DFT results

compound  symmetry  theory  result
NbS3SeW  P3m1  rev-vdW-DF2  lattice parameter a 3.280 angstrom; lattice constant c 12.37 angstrom
PtZn2  Fm-3m  r2SCAN meta-GGA  lattice parameter a 5.906 angstrom